First-principles data

crystal	symmetry	functional	effective electron mass in the a direction [m₀]	effective electron mass in the c direction [m₀]	electron m* (∥ b) [m₀]
UO2I	Cmcm	r2SCAN+rVV10	14	15	26